DFT results

trisilicon tetranitride (P6_3/m), β-Si3N4-type structure, in shear on (0001) along [-12-10], other stresses relaxed | DFT (r2SCAN) | ΔV/V0 at shear strain γ = 21% -1.7 % | ΔV/V0 at shear strain γ = 24.5% -2.3 % | ΔV/V0 at shear strain γ = 28% -3.0 % | ΔV/V0 at shear strain γ = 28.9% -3.3 %
lithium metaniobate (R3c), LiNbO3-type structure, in hydrostatic tension | DFT (r2SCAN) (remark: past the first instability in r2SCAN) | volumetric strain at 4.5% mean normal strain 14.1 % | volumetric strain at 5% mean normal strain 15.7 % | volumetric strain at 5.5% mean normal strain 17.4 % | volumetric strain at 6% mean normal strain 19.1 % | volumetric strain at 7% mean normal strain 22.5 % | volumetric strain at 8% mean normal strain 25.9 %
Cu (Fm-3m), in tension along [100], other stresses relaxed | DFT (r2SCAN) (remark: past the first instability in r2SCAN) | dilatation at 10% applied strain in tension 3.0 % | dilatation at 12.5% applied strain in tension 4.1 % | dilatation at 15% applied strain in tension 5.4 % | dilatation at 17.5% applied strain in tension 6.8 % | dilatation at 20% applied strain in tension 8.2 % | dilatation at 22.5% applied strain in tension 9.9 %
columbium (Im-3m), in tension along [110], other stresses relaxed | DFT (r2SCAN) (remark: the structure may change to another form before the highest stress) | dilatation at 3.1% applied strain in tension 0.2 % | dilatation at 3.8% applied strain in tension 0.3 % | dilatation at 5% applied strain in tension 0.6 % | dilatation at 7.5% applied strain in tension 1.4 % | dilatation at 10% applied strain in tension 2.4 % | dilatation at 12.5% applied strain in tension 3.6 %
Si (Fd-3m), in tension along [110], other stresses relaxed | DFT (r2SCAN) | dilatation at 1% applied strain in tension 0.6 % | dilatation at 2.5% applied strain in tension 1.5 % | dilatation at 5% applied strain in tension 2.9 % | dilatation at 7.5% applied strain in tension 4.2 % | dilatation at 10% applied strain in tension 5.5 % | dilatation at 12.5% applied strain in tension 6.5 %
elemental rhodium (Fm-3m), under a constant hydrostatic pressure of 8 GPa, in shear on (111) along [11-2], other stresses relaxed, stress and strain counted from the hydrostatic state | DFT (r2SCAN) | ΔV/V0 at shear strain γ = 1.4% 0.0 % | ΔV/V0 at shear strain γ = 3.5% 0.1 % | ΔV/V0 at shear strain γ = 7% 0.2 % | ΔV/V0 at shear strain γ = 10.5% 0.5 % | ΔV/V0 at shear strain γ = 12.2% 0.6 % | ΔV/V0 at shear strain γ = 14% 0.8 %
cadmium(II) telluride (F-43m), in shear on (111) along [11-2], other stresses relaxed | DFT (r2SCAN) | ΔV/V0 at shear strain γ = 42% -6.8 % | ΔV/V0 at shear strain γ = 45.5% -7.8 % | ΔV/V0 at shear strain γ = 49% -9.0 % | ΔV/V0 at shear strain γ = 51.3% -9.8 % | ΔV/V0 at shear strain γ = 52.5% -10.3 % | ΔV/V0 at shear strain γ = 54.2% -11.0 %
boron monoarsenide (F-43m), in shear on (111) along [11-2], other stresses relaxed | DFT (r2SCAN) | ΔV/V0 at shear strain γ = 42% -1.8 % | ΔV/V0 at shear strain γ = 45.5% -1.9 % | ΔV/V0 at shear strain γ = 49% -2.1 %
carborundum (P6_3mc), 4H polytype, in tension along [2-1-13], other stresses relaxed | DFT (r2SCAN) | dilatation at 1% applied strain in tension 0.8 % | dilatation at 2.5% applied strain in tension 2.0 % | dilatation at 5% applied strain in tension 4.0 % | dilatation at 7.5% applied strain in tension 6.0 % | dilatation at 10% applied strain in tension 8.0 % | dilatation at 12.5% applied strain in tension 10.1 %
elemental ruthenium (Fm-3m), in tension along [111], other stresses relaxed | DFT (r2SCAN) (remark: past the first instability in r2SCAN) | dilatation at 5% applied strain in tension 3.3 % | dilatation at 7.5% applied strain in tension 5.1 % | dilatation at 10% applied strain in tension 6.9 % | dilatation at 12.5% applied strain in tension 8.7 % | dilatation at 15% applied strain in tension 10.4 % | dilatation at 17.5% applied strain in tension 12.1 %
hafnium(IV) oxide (P2_1/c), baddeleyite structure, axes a < b < c, β = 100°, in tension along [10-1], other stresses relaxed | DFT (r2SCAN) | dilatation at 10.4% applied strain in tension 3.4 % | dilatation at 11.2% applied strain in tension 3.7 % | dilatation at 12.5% applied strain in tension 4.3 %
silicon(IV) oxide (P3_121), α-quartz structure, in tension along [10-1-1], other stresses relaxed | DFT (r2SCAN) (remark: the indices depend on the axes' setting, which may be turned 180° about c from the usual one) | dilatation at 1% applied strain in tension 1.1 % | dilatation at 2.5% applied strain in tension 3.0 % | dilatation at 3.8% applied strain in tension 4.6 % | dilatation at 4.4% applied strain in tension 5.6 % | dilatation at 4.7% applied strain in tension 6.0 %